Calculated properties

Compound, Case, Functional, Remark, Result
N2H4 adsorbed on bare monoclinic HfO2(001), "coverage 0.95 per nm², intact", r²SCAN+rVV10, "the surface is metastable, as it has a lower form", "electronic adsorption energy ΔE_ads, exothermic negative -2.13 eV"
MoH2Cp2 adsorbed on Mo(321) precovered with 6.6 CO per nm², surface cell area 1.67 nm², RPBE//rev-vdW-DF2, "the same calculation in rev-vdW-DF2 missed its lab check on clean surfaces; an adsorbate's ring lies on the surface, and has nearly left its metal", adsorbate binding energy (negative = attractive) -1.03 eV
SiCl2F2 on the Si-terminated ZrSi2(021) surface (axes c < a < b), -, r²SCAN+rVV10//rev-vdW-DF2, the same calculation in rev-vdW-DF2 missed its lab check, "adsorbate binding energy (negative = attractive) -0.33 eV; formation energy (gas-phase reference states: HF, SiH4, HCl, H2) -4.74 eV"
"SiH2Cl2 adsorbed on H-terminated 4H-SiC(000-1), with one H on each top C atom", "molecular adsorption, coverage 1.02 nm⁻²", rev-vdW-DF2//r²SCAN+rVV10, not checked against measurements, "electronic adsorption energy ΔE_ads, exothermic negative -0.28 eV"
"adsorbed Al(CH3)2Cl on NiAl(110) (mixed Al/Ni termination, 22.4 Ni/nm² preadsorbed)", surface cell area 0.94 nm², RPBE//rev-vdW-DF2, "the same calculation in rev-vdW-DF2 missed its lab check on clean surfaces; the surface itself rearranges; the program warned about an electronic state; the layer rearranges into a higher form than its reference, and a lower one may exist", adsorbate binding energy (negative = attractive) -1.97 eV; adsorption energy relative to that on the clean surface (positive = destabilized) -1.71 eV
Ir(hfac)(CO)2 adsorbed on Ir(211) precovered with 5.5 H per nm², "1.82 nm² cell, hfac: hexafluoroacetylacetonate", rev-vdW-DF2, this method missed its lab check on clean surfaces, adsorbate binding energy (negative = attractive) -2.89 eV
CH3F on Al/Cu-terminated θ-CuAl2(101), -, optB88-vdW//rev-vdW-DF2, the same calculation in rev-vdW-DF2 missed its lab check, adsorbate binding energy (negative = attractive) -0.26 eV; E_f [CH4(g)/HF(g)/H2(g) reference] 0.82 eV
EtSH adsorbed on β-Si3N4(10-10) with 4.5 NH2 and 4.5 NH per nm², "molecular adsorption, coverage 0.76 nm⁻²", HSE06-D3//r²SCAN+rVV10, not checked against measurements, "electronic adsorption energy ΔE_ads, exothermic negative -0.68 eV"
"ZrCl4 adsorbed on hydroxylated α-Al2O3(0001), with 5.1 terminal OH and 5.1 bridging OH per nm²", "molecular adsorption, coverage 0.73 nm⁻²", rev-vdW-DF2//r²SCAN+rVV10, not checked against measurements; a bond of the surface opens, "electronic adsorption energy ΔE_ads, exothermic negative -1.74 eV"
"WF6 adsorbed on GaN(0001), with three Cl for every four top Ga atoms", "coverage 0.95 per nm², intact", rev-vdW-DF2//r²SCAN+rVV10, not checked against measurements; the slab has an unscreened polarization field, "electronic adsorption energy ΔE_ads, exothermic negative -0.18 eV"
PF3 adsorbed on Ru/Si-terminated CsCl-type RuSi(110) precovered with 6.2 P per nm², 0.97 nm² cell, RPBE//rev-vdW-DF2, the same calculation in rev-vdW-DF2 missed its lab check on clean surfaces, adsorbate binding energy (negative = attractive) -0.02 eV; adsorption energy relative to that on the clean surface (positive = destabilized) 0.96 eV
"O3 adsorbed on fluorinated monoclinic ZrO2(001), with 7.5 bridging F per nm²", "coverage 0.93 per nm², intact", rev-vdW-DF2//r²SCAN+rVV10, not checked against measurements, "electronic adsorption energy ΔE_ads, exothermic negative -0.57 eV"
N2H4 on Ru(0001) with 5.9 preadsorbed C2H5 per nm², surface cell area 1.02 nm², RPBE//rev-vdW-DF2, the same calculation in rev-vdW-DF2 missed its lab check on clean surfaces, adsorbate binding energy (negative = attractive) 0.64 eV; adsorption energy relative to that on the clean surface (positive = destabilized) 1.42 eV
SiI3OCH(CH2N(CH3)2)(CH3) adsorbed on Ni/Si-terminated NiSi(111) precovered with 10.4 O per nm², surface cell area 1.54 nm², optB88-vdW//rev-vdW-DF2, the same calculation in rev-vdW-DF2 missed its lab check on clean surfaces; the surface itself rearranges; the layer rearranges into a lower form than its reference; an adsorbed state may be short-lived; the layer has a lower arrangement that the search missed; may include a further rebuilding of the surface, adsorbate binding energy (negative = attractive) -2.58 eV
Ta(CH3)3Cl2* on Al3Ta(110) (Al-terminated) with 7.2 Cl per nm² pre-adsorbed, surface cell area 1.4 nm², RPBE//rev-vdW-DF2, the same calculation in rev-vdW-DF2 missed its lab check on clean surfaces; the surface itself rearranges; the layer rearranges into a lower form than its reference; the layer has a lower arrangement that the search missed; may include a further rebuilding of the surface, adsorbate binding energy (negative = attractive) 0.23 eV; adsorption energy relative to that on the clean surface (positive = destabilized) 0.04 eV
HCN* on Si-terminated Mo3Si(110) precovered with 17.7 Si*/nm², surface cell area 1.35 nm², RPBE//rev-vdW-DF2, the same calculation in rev-vdW-DF2 missed its lab check on clean surfaces; the search may have missed a lower arrangement of the layer, adsorbate binding energy (negative = attractive) -0.67 eV; adsorption energy relative to that on the clean surface (positive = destabilized) 0.00 eV
atomic Cl adsorbed on Al/Ir-terminated IrAl(110) precovered with 6.8 Al(CH3) per nm², 1.02 nm² cell, rev-vdW-DF2, "this method missed its lab check on clean surfaces; the layer rearranges into a higher form than its reference, and a lower one may exist; an adsorbed state may be short-lived", adsorbate binding energy (negative = attractive) -1.86 eV; adsorption energy relative to that on the clean surface (positive = destabilized) 1.44 eV
SiH2Cl2 adsorbed on Si-terminated PtSi(011) (axes b < a < c) precovered with 3.8 CH2CHCH2 per nm², surface cell area 1.58 nm², rev-vdW-DF2, this method missed its lab check on clean surfaces, adsorbate binding energy (negative = attractive) -0.41 eV; adsorption energy relative to that on the clean surface (positive = destabilized) -0.06 eV
HI adsorbed on Si-terminated IrSi(011) (axes b < a < c) precovered with 8.9 I per nm², 1.57 nm² cell, optB88-vdW//rev-vdW-DF2, the same calculation in rev-vdW-DF2 missed its lab check on clean surfaces, adsorbate binding energy (negative = attractive) -0.38 eV
"CF2 adsorbed on InP(100)-(2×2), ending in P dimers with one H each", "coverage 0.72 per nm², intact", ωB97M-V//r²SCAN+rVV10, "not checked against measurements; at best metastable, as a reacted form is lower in r2SCAN+rVV10; a bond of the surface opens", "electronic adsorption energy ΔE_ads, exothermic negative -1.36 eV"
"1,5-cyclooctadiene (cod) on Rh(100)", "cod: 1,5-cyclooctadiene", RPBE//rev-vdW-DF2, the same calculation in rev-vdW-DF2 missed its lab check, adsorbate binding energy (negative = attractive) -0.30 eV; formation energy w.r.t. CH4(g) + H2(g) 8.99 eV
SiH2I2 adsorbed on Si-terminated tetragonal MoSi2(112) precovered with 2.4 (CH3)3CN per nm², 1.65 nm² cell, RPBE//rev-vdW-DF2, the same calculation in rev-vdW-DF2 missed its lab check on clean surfaces, adsorbate binding energy (negative = attractive) 0.23 eV
"GeH4 adsorbed on fluorinated bixbyite Y2O3(111), with 3.1 bridging F per nm²", "coverage 0.52 per nm², intact", r²SCAN+rVV10, not checked against measurements, "electronic adsorption energy ΔE_ads, exothermic negative -0.46 eV"
H2O2/hydroxylated wz-ZnO(0001) with a bridging OH coverage of 5.6 nm⁻², "molecular adsorption, coverage 0.92 nm⁻²", HSE06-D3//r²SCAN+rVV10, "not checked against measurements; the slab has an unscreened polarization field; at best metastable, as a reacted form is lower in r2SCAN+rVV10; a bond of the surface opens", "electronic adsorption energy ΔE_ads, exothermic negative -1.53 eV"